Calculated properties

Co3 Pt5 (space group Pmm2); HSE06 (remark: doubtful: the cell isn't fully relaxed); net magnetic moment μ 1.07 μ_B/atom